HSE06 on r²SCAN geometries run on a-InGaZnO (In:Ga:Zn = 4:1:1), O atom (bonded to 2 In and 2 Zn; 3.82 Å from the defect) at two interstitial H from a split H2 (charge 0; as one H on metal and a hydroxyl; the metals nearest to either H are In at 1.8 Å, In at 2.6 Å, In at 2.6 Å, In at 2.6 Å and In at 2.7 Å) (remark: such values missed their lab check; a learned potential made the glass) finished: C_Q (e²qQ/h) of ¹⁷O = 1.83 MHz
harmonic transition-state theory on optB88-vdW//rev-vdW-DF2 run on the reaction Al(CH3)3* → Al(CH3)2* + CH3* on Al-terminated Al3Ti(110) precovered with 8.6 Br per nm², 1.4 nm² cell (remark: the same calculation in rev-vdW-DF2 missed its lab check on clean surfaces' barriers; the layer has a lower arrangement that the search missed; the surface itself rearranges; counts from the reactant's rearranged layer; the top may be too high, as its layer is in a higher form than the reactant's; may include a further rebuilding of the surface; any barrier to entering the layer is left out) finished: log10 γ (reaction probability per gas-phase collision with the surface, no blocking by the layer, 300 °C) = -8.1
r²SCAN+rVV10 on rescaled r²SCAN geometries run on titanium carbide (TiC) in Fm-3m, #225, I bound to the C vacancy, I adjacent to 6 Ti and 12 C, including the cost of creating the vacancy, HI as I source with H2 as by-product, elemental reservoir for the removed C (remark: not checked against measurements; the small cell strains the trapped impurity, raising its energy) finished: E_sol (no ZPE) = 6.50 eV, E_sol incl. r2SCAN ZPE = 6.54 eV
HSE06-D3(BJ)//r²SCAN+rVV10 run on hydroxylated α-Al2O3(0001), with 15.3 bridging OH per nm², reaction OH* + H2O2 → OOH* + H2O (surface group's replacement), in-plane supercell area of 1.37 nm² (remark: not checked against measurements) finished: initial-state adsorption energy ΔE_ads (negative if energetically favourable) = -0.76 eV, final-state energy with the by-product desorbed, referenced to the isolated reactants (best site found) = -0.29 eV
transition-state theory on PBEsol run on a single Zn adatom at a B step (with a triangular microfacet) of Ti(0001) (remark: the same calculation in r2SCAN+rVV10 missed its lab check on barriers; the program warned about an electronic state) finished: hopping rate per path for step descent at 25 °C = 0.51 s⁻¹, hopping rate per path for step descent at 100 °C = 190 s⁻¹, hopping rate per path for step descent at 250 °C = 160000 s⁻¹, hopping rate per path for step descent at 400 °C = 6.6e+06 s⁻¹
rev-vdW-DF2 run on the reaction SiClI2* → SiI2* + Cl* on Sc/Si-terminated ScSi(010) (axes c < a < b) (remark: a reactant or product has no intact minimum; further bonds break past the saddle) finished: dTS(Cl-Si), breaking bond = 2.92 angstrom, imaginary frequency of the transition state (magnitude, rigid slab) = 29 1/cm, q_ads(TS), net Bader charge = -1.21 e, change in forward activation energy on including zero-point energy = -0.02 eV
DFT (PBEsol) run on Hf at the Σ5 (210)[001] symmetric tilt grain boundary in fcc Cu, one solute atom per 0.86 nm² (remark: the same calculation in r2SCAN missed its lab check) finished: segregation energy at the most stable site, relative to a substitutional site in bulk Cu (negative = favorable segregation) = -0.93 eV
harmonic transition-state theory on r²SCAN+rVV10//rev-vdW-DF2 run on elementary step SiH2Cl2* → SiHCl2* + H* on the Ni/Si-terminated NiSi(111) surface precovered by 1.9 Me-amd nm⁻², 1.54 nm² cell, Me-amd: N,N'-dimethylacetamidinate (remark: the same calculation in rev-vdW-DF2 missed its lab check on clean surfaces' barriers; the layer rearranges into a higher form than its reference, and a lower one may exist; the barrier may be too high, as the path starts above the reactants' lowest state; the search may have missed a lower arrangement of the layer; the saddle is mainly another motion than the bond's breaking) finished: log10 of the site-normalized backward rate constant in s⁻¹ at unit coverages, 300 °C = -2.3
r²SCAN+rVV10 run on Hf0.5Zr0.5O2 (polar orthorhombic Pca2₁) doped with Ba on 3.12% of the cation sublattice and charge-balanced by vacancies on 1.56% of O sites, (001) layer under equibiaxial strain of -2%, one Zr16Hf15BaO63 special quasi-random cell, domain-wall-free switching with interchange of spacer and polar sublayers finished: average displacement of the anions with respect to the cations = 0.569 angstrom, effective charge per anion over the polarization reversal path = -2.03 e
RPBE on rescaled r²SCAN geometries run on zirconium (Zr) in P63/mmc, #194, one boron atom captured by a single vacancy, 6-fold Zr-coordinated B, including the cost of creating the vacancy, α-rhombohedral B reference state (remark: not checked against measurements; a site further from the vacancy may bind it more) finished: E_sol (no ZPE) = 1.49 eV
r²SCAN with a full core hole run on a-InGaZnO (In:Ga:Zn = 5:1:3), O atom (neighbours Ga at 1.81 Å (which has 4 O), In at 2.10 Å (5 O), In at 2.16 Å (6 O)), sample 5, generated by quenching, no defect introduced, smeared by 1 eV, energy axis anchored to the peak position measured for ZnO (remark: such values missed their lab check; a learned potential made the glass) finished: O K-edge absorption onset at a cross section of 0.25 Mb = 531.91 eV, centroid energy of the O K-edge absorption spectrum between 528 and 548 eV = 538.68 eV, energy of the 1st of 3 peaks in the oxygen K-edge X-ray absorption spectrum = 533.7 eV, position of the 2nd of 3 oxygen K-edge absorption peaks = 537.8 eV, O K-edge absorption peak energy (3rd of 3 peaks) = 545.6 eV
PW6B95-D3(BJ)//ωB97X-D3(BJ) run on Ga(CH2)(CH3)2 + HF abstraction channel of the gas-phase F + Ga(CH3)3 reaction finished: enthalpy of reaction at 298 K = -144.8 kJ/mol
HSE06-D3(BJ)//r²SCAN+rVV10 run on H:Si(100)-2×1 with both atoms of every dimer singly terminated, reaction Si-H* + SiH(NMe2)3 → Si-NMe2* + SiH2(NMe2)2 (ligand's swap with surface hydrogen), in-plane supercell area of 1.18 nm² (remark: not checked against measurements) finished: barrier height ΔE‡ referenced to the adsorbed reactant state = 1.18 eV, ETS relative to the separated reactants = 0.50 eV, transition-state energy relative to the adsorbed products = 0.85 eV, overall kinetic barrier (largest E_later − E_earlier over all pairs of states, counting desorption) = 1.18 eV
r2SCAN meta-GGA run on a-In-Zn-O (cation ratio In:Zn = 1:1), In atom (bonded to 5 O and 1 H; to 6 O without the defect; 2.31 Å from the defect) at an O vacancy holding two H (charge +2; as one H on metal and a hydroxyl; the missing O was bonded to 3 In and 1 Zn; nearest metals Zn at 1.8 Å, In at 2.2 Å, In at 2.3 Å, In at 2.8 Å and In at 3.0 Å) (remark: such values missed their lab check, which had only other elements; a learned potential made the glass) finished: indium-115 quadrupolar coupling C_Q = 69 MHz, quadrupolar asymmetry = 0.52
DFT (PBEsol) run on hydroxylated (101) face of α-cristobalite SiO2 with 4.9 OH nm⁻² present as single silanols, band of the Si-I stretch of I bonded to Si (mixed with the skeletal bend at SiH2 bonded to I and O; one mode per cell) at the reacting site before the step O-SiH2I* + H2O → O-SiH2(OH)* + HI (earlier: SiH2I2 binds at O-H and loses I as HI), in-plane cell area of 1.6 nm² (remark: not checked against measurements; less sure, as it couples to atoms that were held; rough, from few k-points) finished: IR intensity per cell summed over both in-plane directions = 81 km/mol
r²SCAN molecular dynamics run on fluorinated monoclinic HfO2(-111), with 18.3 F per nm², after adding 6.1 HF per nm², one impact of a neutral 25 eV Ar atom, perpendicular impact, aimed 1.12 Å laterally from a H atom lying 2.2 Å beneath the top and 0.58 Å from an O atom 2.9 Å beneath the top, 0 K slab (remark: one trajectory, not a mean) finished: maximum depth d_max of Ar below the topmost host atom (negative above it) = 2.63 angstrom, minimum projectile–F distance along the trajectory = 2.09 angstrom, minimum projectile–H distance along the trajectory = 1.64 angstrom, minimum projectile–Hf distance along the trajectory = 2.01 angstrom, minimum projectile–O distance along the trajectory = 1.72 angstrom
r2SCAN meta-GGA run on Al-substituted Zn2SnO4 (P4122) (3.12% Zn-site substitution, [Al] = 7.7×10²⁰ cm⁻³), neutral dopant in a periodic supercell, site coordinated by 6 O, undoped r2SCAN lattice parameters, without SOC (remark: the same calculation in HSE06 missed its lab check) finished: band-filling shift of the absorption edge for as many electrons in the rigid bands of the dopant-free host = 0.963 eV, optical mass for the same number of electrons added to the frozen bands of the undoped host = 0.399 m_0, unscreened free-carrier plasma energy from rigid filling of the undoped host's conduction bands to the same electron concentration = 1.63 eV
optB88-vdW//rev-vdW-DF2 run on CH3CH2OH adsorbed on Mo(110) with a precoverage of 10.7 CO nm⁻², in-plane cell area 1.12 nm² (remark: the same calculation in rev-vdW-DF2 missed its lab check on clean surfaces) finished: ΔE_ads (negative for stable adsorption) = -0.46 eV, E_ads − E_ads(clean surface), positive if weaker = 0.50 eV
PBEsol ΔSCF on r²SCAN geometries run on monoclinic HfO2(010) between TiN(001) electrodes with 3.7 more O per nm², O atom (bonded to 2 Hf at 1.97 to 2.12 Å and 1 La at 2.25 Å; bonded to the added La; 4.4 Å into the monoclinic HfO2(010) from the electrode's outer plane) at La on Hf's site (2.8 Å into the monoclinic HfO2(010) from the electrode's outer plane) in a stack (remark: atoms' shifts narrowly missed their lab check; one small model of the interface) finished: O 1s CLS vs. the same atom with the defect absent = -0.46 eV, initial-state contribution to the O 1s core-level shift relative to the same atom without the defect = -0.39 eV, screening part of the defect-induced O 1s core-level shift (same atom, with vs. without the defect) = -0.07 eV
rev-vdW-DF2 run on bare Co(0001), ordered monolayer of the carboxylic acid C13H10O2 (R-COOH → RCOO* + ½ H2, R = biphenyl-4-yl), 3.17 molecules per nm², 1 per cell (remark: not checked against measurements) finished: reaction energy per molecule relative to the uncoated surface and gas-phase molecules (negative = favorable) = -1.56 eV, area-normalised energy of reaction between the uncoated substrate and the vapour (negative when exothermic) = -5.0 eV/nm², work function Φ of the uncoated substrate = 5.23 eV
B3LYP-D4/C-PCM run on first intermediate on the reaction path for Si–Ge cleavage by HF2⁻(aq) in SiGe modeled as the Si(GeH3)(SiH3)(OH)-GeH3 cluster, 3 further explicit waters, etchant at 1 mol/L, associative path; at this point: adduct finished: length of the Si–Ge bond to the leaving group = 2.553 angstrom, new-bond length d(Si–F) = 1.809 angstrom, angle θ between the newly formed bond and the bond to the leaving group (LG) = 176 degrees
rev-vdW-DF2 run on dissociation of adsorbed SiClI2 into adsorbed SiI2 and Cl on Mo/Si-terminated tetragonal MoSi2(110) (remark: not checked against measurements) finished: reaction energy at infinite separation of the adsorbed species = 0.01 eV
PBEsol on r²SCAN geometries run on W interstitial in hydrogenated amorphous silicon carbonitride (a-SiCN:H, 39 at.% H), cell average, taking the minimum-energy configuration from each cell (remark: not checked against measurements; the glass is a bond-switching model) finished: ε(+/0) − Ev = 0.61 eV
r2SCAN meta-GGA run on tungsten carbide (WC) in P-6m2, #187, WC-type crystal, [0001] tensile test, cell otherwise free to relax (remark: past the first instability in r2SCAN) finished: interatomic distance of the most elongated W-C neighbor pair at 15% strain in tension = 2.317 angstrom, interatomic distance of the most elongated W-C neighbor pair at 17.5% strain in tension = 2.339 angstrom, interatomic distance of the most elongated W-C neighbor pair at 20% strain in tension = 2.360 angstrom, interatomic distance of the most elongated W-C neighbor pair at 22.5% strain in tension = 2.381 angstrom, interatomic distance of the most elongated W-C neighbor pair at 25% strain in tension = 2.402 angstrom, interatomic distance of the most elongated W-C neighbor pair at 27.5% strain in tension = 2.424 angstrom